| Formula | Case | Method | Remark | Result |
|---|---|---|---|---|
| α-cristobalite SiO2(101) with 4.9 single silanols per nm² | those unreacted O-H bonds that were held in place (4 per cell) around the step O-H* + SiMe3(OMe) → O-SiMe2(OMe)* + CH4, 1.6 nm² cell | finite-field PBEsol | not checked against measurements; the product may have lower forms; each bond is taken as a local mode | combined infrared band strength of their stretches following the step, for polarisation normal to the surface 24 km/mol |
| CH2CHCH* dissociating to CHCHCH* + H* on Al/Cu-terminated θ-CuAl2(101) | - | r2SCAN+rVV10//rev-vdW-DF2 | the same calculation in rev-vdW-DF2 missed its lab check; the surface itself rearranges | activation energy from the adsorbed reactant 1.10 eV |
| Si–O bond-breaking reaction of water with Si(OSiH3)3-OH (a cluster mimicking SiO2) promoted by aqueous ethane-1,2-diamine | 3 further explicit waters, etchant at 1 mol/L, associative path | ωB97M-V/SMD//B3LYP-D4 | this method missed its lab check | ΔE_el(separated reactants → reactant complex) -71.6 kJ mol⁻¹; relative electronic energy of TS1 (Si–O formation and H transfer, separated reactants set to zero) -25.7 kJ mol⁻¹; ΔE_el (separated reactants → INT1 adduct) -39.1 kJ mol⁻¹; electronic energy of TS2 (H transfer) relative to the separated reactants -37.7 kJ mol⁻¹; electronic energy of the addition intermediate Int2 relative to the separated-reactant asymptote -66.3 kJ mol⁻¹; ΔE_el of the H-transfer transition state TS3 vs. separated reactants -26.1 kJ mol⁻¹ |
| an As dangling bond (backed by one As, one Ga and one In) with added S near the interface of Al2O3 on As-terminated In0.5Ga0.5As(001) | 0.9 Å into the In0.5Ga0.5As from interface 1, the upper As-terminated (001) face of In0.5Ga0.5As against Al2O3 | HSE06 hybrid DFT | one site in one model; shallow levels aren't counted; a lower structure may be missing; the passivant also bonds to other atoms | lowest-energy charge state over the entire In0.5Ga0.5As bandgap -1 e |